We ran PBEsol ΔSCF on HSE06 geometries on an O atom (bonded to 1 H at 0.98 Å, 1 Zn at 2.00 Å and 2 In at 2.11 to 2.50 Å; bonded to the added H; 6.6 Å into the amorphous In3GaZn2O8 from the other interface) at W on In's site with added H (charge +4; 7.1 Å into the amorphous In3GaZn2O8 from the interface) in a stack of amorphous In3GaZn2O8 with an amorphous Al2O3 overlayer (remark: atoms' shifts narrowly missed their lab check; one small model of the interface; includes a wider rearrangement of the stack) and found that its O 1s core-level shift with respect to the mean binding energy in the interior of a-In3GaZn2O8 without the defect is 2.26 eV, its initial-state contribution to the O 1s core-level shift relative to the mean line position inside defect-free amorphous In3GaZn2O8 is 1.71 eV and its final-state term in ΔEB(O 1s), taking the interior mean of the defect-free amorphous In3GaZn2O8 as zero is 0.55 eV.

When an O atom (in C12H10Co2O6; bonded to C, and to Zr of the surface; O-C 1.15 Å, O-surface Zr 2.55 Å) of reacted dicobalt hexacarbonyl tert-butylacetylene (rearranged) on bare monoclinic-phase ZrO2 (-111) substrate (adsorbate coverage of 0.75 per nm²) is calculated with r2SCAN ΔSCF on r2SCAN+rVV10 geometries (remark: not checked against measurements; other products may be lower; less sure, as electrons probably drifted into a level that the hole pulls down), the core-level O 1s binding-energy shift (relative to O bonded to C in gaseous CCTBA) is -0.18 eV and the final-state (screening) part of the O 1s shift (relative to O bonded to C in gaseous CCTBA) is -1.18 eV.

When an O atom (bonded to 3 Si at 1.77 to 1.78 Å; 2.0 Å from the defect's centre; 5.9 Å into the amorphous SiO2 from the interface) at an O vacancy (charge +2; 5.7 Å into the amorphous SiO2 from the interface) in a stack of a-SiO2/a-InGaZnO4 stack (model 2) is calculated with HSE06 ΔSCF (remark: atoms' shifts narrowly missed their lab check; one small model of the interface; atoms move off their sites), the ΔBE (O 1s, same atom, with defect minus without) is 3.64 eV.

We ran r2SCAN ΔSCF on an O atom (neighbours Ga at 1.83 Å (which has 4 O), Zn at 1.93 Å (4 O), Zn at 2.03 Å (4 O), Zn at 2.06 Å (3 O); 2.45 Å from the defect) at an O vacancy holding one H (charge +1; as H on metal; the missing O was bonded to 1 Ga and 2 Zn; nearest metals Zn at 1.7 Å, Zn at 1.9 Å, Ga at 2.4 Å, Zn at 2.8 Å and Zn at 2.8 Å) in amorphous Ga-Zn-O with Ga:Zn = 1:5 (remark: not checked against measurements; a learned potential made the glass; without the cell's charged background, about 0.2 eV higher per unit of positive charge) and found that its EB(O 1s) − ⟨EB(O 1s, defect-free film)⟩ is 0.93 eV.

When P on Si's site next to Y on Zr's site in ZrSiO4 [I41/amd] (charge 0, atom: O with 1 P at 1.53 Å, 1 Zr at 2.23 Å and 1 Y at 2.44 Å, 1.5 Å from the defect) is calculated with r2SCAN ΔSCF (remark: such values missed their lab check), the O 1s BE shift vs. pristine crystal is 0.91 eV, the initial-state component of the oxygen 1s XPS chemical shift, referenced to the defect-free host is 0.62 eV and the final-state relaxation contribution to the O 1s BE shift from the perfect-lattice value is 0.29 eV.

When an O atom (bonded to 1 H at 0.97 Å, 1 Si at 1.70 Å and 1 Hf at 2.21 Å; bonded to the added H; 0.9 Å into the amorphous SiO2 from the interface) at interstitial H (charge +1; 1.7 Å into the amorphous SiO2 from the interface) in a stack of amorphous Hf0.5Zr0.5O2 on amorphous SiO2 is calculated with PBEsol ΔSCF on HSE06 geometries (remark: atoms' shifts narrowly missed their lab check; one small model of the interface; includes this model's interface dipole), the O 1s core-level shift with respect to the mean binding energy in the interior of a-Hf0.5Zr0.5O2 without the defect is 3.38 eV, the initial-state contribution to the O 1s core-level shift relative to the mean line position inside defect-free amorphous Hf0.5Zr0.5O2 is 1.85 eV and the final-state term in ΔEB(O 1s), taking the interior mean of the defect-free amorphous Hf0.5Zr0.5O2 as zero is 1.53 eV.

We ran r2SCAN ΔSCF on an O atom (of a hydroxyl; neighbours Zn at 1.94 Å (which has 4 O), Zn at 2.05 Å (4 O), Zn at 2.25 Å (3 O); H at 0.969 Å; 0.97 Å from the defect) at interstitial H (charge -1; as a hydroxyl; nearest metals Zn at 2.3 Å, Zn at 2.4 Å, Zn at 2.4 Å, Zn at 2.7 Å and Ga at 2.9 Å) in amorphous Ga-Zn oxide (Ga:Zn = 1:2) (remark: a learned potential made the glass; it may ionize in a larger cell; metals trap two of the electrons, and in HSE06 such forms are almost never as stable as charge +1; includes a lasting rearrangement of the glass; without the cell's charged background, about 0.2 eV higher per unit of positive charge) and found that its EB(O 1s) − ⟨EB(O 1s, defect-free film)⟩ is 1.37 eV.

We ran HSE06 ΔSCF on an added O atom (bonded to 1 Si at 1.60 Å and 1 Hf at 2.08 Å with an angle of 162°; 0.6 Å into the amorphous HfO2 from the interface) at a Si dangling bond (backed by three Si) with added O (charge -1; 0.1 Å into the amorphous HfO2 from the interface) in a stack of HfO2 film on the Si(001) substrate (remark: atoms' shifts narrowly missed their lab check; one small model of the interface) and found that its O 1s core-level shift with respect to the mean binding energy in the interior of a-HfO2 without the defect is -1.08 eV.

We ran r2SCAN ΔSCF on r2SCAN+rVV10 geometries on an O atom (bonded to 3 Pt of the surface) of the adsorbed product of the step OH* → O* + H* (earlier: OH is adsorbed alone) on bare Pt(111) (coverage 0.94 per nm²) (remark: not checked against measurements; the program warned about the relaxation's electronic state; the product may have lower forms) and found that its work-function-corrected O 1s binding energy shift vs. O with 2 bonded H neighbours in H2O vapour (Φ of the adsorbate-free surface added) is -4.22 eV, its oxygen 1s chemical shift (initial-state part, relative to oxygen bonded to 2 H in H2O vapour, after adding the work function of the surface without adsorbates) is 2.64 eV and its final-state (FS) term of the O 1s CLS (ref. O bound to 2 H in H2O gas, adsorbate-free surface WF added) is -6.86 eV.

When an O atom (neighbours Ga at 1.87 Å (which has 4 O), Ga at 1.89 Å (5 O), Ga at 2.14 Å (6 O)) in a-InGaZnO (In:Ga:Zn = 1:4:1) (quenched, defect-free, sample ID 6) is calculated with r2SCAN ΔSCF (remark: not checked against measurements; a learned potential made the glass), the EB(O 1s) − ⟨EB(O 1s, defect-free film)⟩ is -0.46 eV.

When an O atom (neighbours Zn at 2.04 Å (which has 4 O), Zn at 2.05 Å (3 O), In at 2.06 Å (6 O), In at 2.13 Å (6 O); 3.56 Å from the defect) at an O vacancy holding one H (charge -1; as H on metal; the missing O was bonded to 1 In, 1 Ga and 1 Zn; nearest metals In at 1.9 Å, Ga at 2.0 Å, Zn at 2.4 Å, In at 2.5 Å and Ga at 3.0 Å) in amorphous In-Ga-Zn oxide (In:Ga:Zn = 3:2:1) is calculated with HSE06 ΔSCF on r2SCAN geometries (remark: not checked against measurements; a learned potential made the glass; it may ionize in a larger cell; metals trap two of the electrons, and in HSE06 such forms are almost never as stable as charge +1; includes a lasting rearrangement of the glass; without the cell's charged background, about 0.2 eV higher per unit of positive charge), the EB(O 1s) − ⟨EB(O 1s, defect-free film)⟩ is -0.17 eV.

We ran PBEsol ΔSCF on r2SCAN geometries on Ga on Al's site next to Ge on Al's site in alpha-Al2O3 [R-3c] (charge -1, atom: O with 2 Al at 1.81 to 1.83 Å, 1 Ga at 2.00 Å and 1 Ge at 2.30 Å, 2.0 Å from the defect) (remark: such values missed their lab check) and found that its O 1s BE shift vs. pristine crystal is -1.21 eV.

We ran HSE06 ΔSCF on r2SCAN+rVV10 geometries on an O atom (in CH3O; bonded to C, and to Ge of the surface) of the adsorbed product of the step MeOH → OMe* + H* (MeOH dissociates at a bond to H) on bare Ge(100), with buckled dimers (p(2×2)) (coverage 0.78 per nm²) (remark: not checked against measurements; the product may have lower forms) and found that its ΔBE(O 1s) vs. O bonded to H and C in MeOH(g) is -3.37 eV.

When an O atom (bonded to 2 Al at 1.85 to 1.90 Å and 1 Ga at 1.92 Å; 4.5 Å from the defect's centre; 0.8 Å into the amorphous Al2O3 from the interface at the Ga face (0001) of GaN) at an N vacancy (charge +1; 1.5 Å into the GaN from the interface at the Ga face (0001) of GaN) in a stack of Al2O3 film on the GaN(0001) substrate is calculated with r2SCAN ΔSCF on HSE06 geometries (remark: atoms' shifts narrowly missed their lab check; one small model of the interface; the glass has partly ordered; includes a wider rearrangement of the stack; atoms move off their sites), the O 1s core-level shift with respect to the mean binding energy in the interior of a-Al2O3 without the defect is -0.93 eV.

We ran HSE06 ΔSCF on r2SCAN geometries on an O atom (of a hydroxyl; neighbours Zn at 2.06 Å (which has 4 O), In at 2.08 Å (5 O), Zn at 2.26 Å (5 O); H at 1.039 Å; 1.04 Å from the defect) at an O vacancy holding two H (charge +2; as one H on metal and a hydroxyl; the missing O was bonded to 3 In and 1 Zn; nearest metals In at 2.0 Å, Zn at 2.3 Å, In at 2.4 Å, In at 2.8 Å and Zn at 2.8 Å) in amorphous In-Ga-Zn oxide (In:Ga:Zn = 2:1:3) (remark: a learned potential made the glass; without the cell's charged background, about 0.2 eV higher per unit of positive charge) and found that its EB(O 1s) − ⟨EB(O 1s, defect-free film)⟩ is 1.11 eV.

We ran PBEsol ΔSCF on HSE06 geometries on an O atom (bonded to 1 Si at 1.62 Å and 1 Sb at 2.01 Å with an angle of 148°; bonded to the added Sb; 0.1 Å into the amorphous SiO2 from the Si/SiO2 interface at the channel's upper face) at a Si dangling bond (backed by two Si and one O) with Sb in place of the Si (charge 0; 0.3 Å into the Si from the Si/SiO2 interface at the channel's upper face) in a stack of HfO2/SiO2 (IL)/Si(001) (remark: atoms' shifts narrowly missed their lab check; one small model of the interface) and found that its ΔBE (O 1s, same atom, with defect minus without) is -0.86 eV, its contribution of initial-state effects to the oxygen 1s XPS shift compared with the same atom without the defect is -0.45 eV and its final-state relaxation contribution to the O 1s BE shift vs. the same atom with no defect is -0.41 eV.

We ran HSE06 ΔSCF on r2SCAN geometries on an O atom (neighbours Ga at 1.88 Å (which has 4 O), In at 2.22 Å (5 O), In at 2.26 Å (5 O); 3.93 Å from the defect) at an O vacancy holding one H (charge +1; as H on metal; the missing O was bonded to 4 In; nearest metals In at 2.0 Å, In at 2.3 Å, In at 2.4 Å, In at 2.5 Å and In at 3.3 Å) in amorphous In-Ga-O with In:Ga = 2:1 (remark: not checked against measurements; a learned potential made the glass; includes a lasting rearrangement of the glass; without the cell's charged background, about 0.2 eV higher per unit of positive charge) and found that its EB(O 1s) − ⟨EB(O 1s, defect-free film)⟩ is -0.33 eV.

When a silicon-on-hafnium antisite defect complexed with an interstitial hydrogen atom in hafnon (HfSiO4) (charge -1, atom: O with 2 Si at 1.66 to 1.67 Å and 1 Hf at 2.30 Å, 1.7 Å from the defect) is calculated with r2SCAN ΔSCF (remark: such values missed their lab check), the O 1s BE shift vs. pristine crystal is 1.23 eV, the initial-state component of the oxygen 1s XPS chemical shift, referenced to the defect-free host is 0.93 eV and the final-state relaxation contribution to the O 1s BE shift from the perfect-lattice value is 0.30 eV.

When an O atom (bonded to 2 Hf at 1.91 to 1.97 Å with an angle of 122°; 2.3 Å from the defect's centre; 1.2 Å into the amorphous HfO2 from the interface) at an O vacancy (charge +2; 3.1 Å into the amorphous HfO2 from the interface) in a stack of amorphous HfO2 on monolayer MoS2 is calculated with HSE06 ΔSCF on HSE06+D3(BJ) geometries (remark: atoms' shifts narrowly missed their lab check; one small model of the interface), the ΔBE (O 1s, same atom, with defect minus without) is 1.04 eV.

We ran r2SCAN ΔSCF on fluorine incorporated on the oxygen sublattice complexed with lithium incorporated on the gallium sublattice in β-Ga2O3 (charge -1, on the O site with 3 Ga at 1.84 to 1.94 Å and the Ga site with 4 O at 1.84 to 1.87 Å, atom: O with 2 Ga at 1.78 to 1.84 Å and 1 Li at 1.84 Å, 1.8 Å from the defect) (remark: such values missed their lab check) and found that its O 1s XPS chemical shift vs. the equivalent site in the defect-free crystal is -1.67 eV, its O 1s core-level binding energy shift relative to the average over O sites in the perfect crystal is -1.55 eV, its initial-state contribution to the O 1s core-level shift relative to the same site in the perfect crystal is -1.75 eV and its core-hole screening component of the oxygen 1s XPS chemical shift vs. the same crystallographic site in the defect-free crystal is 0.08 eV.

We ran HSE06 ΔSCF on r2SCAN geometries on Ca on Hf's site next to Si on Hf's site in monoclinic HfO2 [P21/c] (charge -2, atom: O with 1 Si at 1.62 Å, 1 Hf at 2.01 Å and 1 Ca at 2.30 Å, 1.6 Å from the defect) (remark: such values missed their lab check) and found that its O 1s XPS chemical shift vs. the equivalent site in the defect-free crystal is 0.17 eV and its O 1s core-level binding energy shift relative to the average over O sites in the perfect crystal is -0.09 eV.

We ran r2SCAN ΔSCF on an O atom (neighbours Ga at 1.88 Å (which has 4 O), Zn at 2.00 Å (4 O), In at 2.21 Å (6 O), Zn at 2.35 Å (4 O)) in amorphous In-Ga-Zn oxide (In:Ga:Zn = 1:1:4) (defect-free, quenched sample 6) (remark: not checked against measurements; a learned potential made the glass) and found that its EB(O 1s) − ⟨EB(O 1s, defect-free film)⟩ is 0.37 eV.

When an O atom (in C2H6ClO3Si; bonded to 2 O) of the adsorbed product of the step O-SiMe2Cl* + O3 → O-SiMeCl(OOOMe)* (earlier: SiMe2Cl2 binds at O-H and loses Cl as HCl) on hydroxylated α-cristobalite SiO2(101) (single silanols, 4.9 OH/nm²) (adsorbate coverage of 0.61 per nm²) is calculated with PBEsol ΔSCF on r2SCAN+rVV10 geometries (remark: not checked against measurements; the product may have lower forms; less sure, as electrons probably drifted into a level that the hole pulls down), the O 1s XPS binding-energy shift relative to O bonded to 2 O in O3 gas is -6.33 eV.

When hafnium incorporated on the lanthanum sublattice in hexagonal La2O3 (charge +1, on the O site with 4 La at 2.37 to 2.45 Å, atom: O with 1 Hf at 2.17 Å and 4 La at 2.61 to 2.87 Å, 2.2 Å from the defect) is calculated with r2SCAN ΔSCF (remark: such values missed their lab check), the O 1s XPS chemical shift vs. the equivalent site in the defect-free crystal is 0.53 eV, the O 1s core-level binding energy shift relative to the average over O sites in the perfect crystal is 0.27 eV, the initial-state contribution to the O 1s core-level shift relative to the same site in the perfect crystal is 0.37 eV and the core-hole screening component of the oxygen 1s XPS chemical shift vs. the same crystallographic site in the defect-free crystal is 0.16 eV.